Computed values

Calculations on a surface O atom (bonded to 2 Hf, and to Ga of the adsorbate; level with the adsorbate-free surface's top heavy atom) beside intact adsorbed GaEt3 on pristine monoclinic HfO2(-111) (adsorbate coverage of 0.76 per nm²) with r2SCAN+rVV10 yield a shortest bond length O-Hf of 2.01 Å, a longest bond length O-Hf of 2.06 Å and a bond length O-Ga (to the adsorbate) of 1.94 Å.